DFT results

compound; symmetry; functional; cell parameter a [Å]; c-axis length [Å]; volumetric mass density [g/cm³]; ⟨d_NN⟩ [Å]
TaMo7; I4/mmm; r2SCAN meta-GGA; 4.475; 12.70; 11.13; 2.734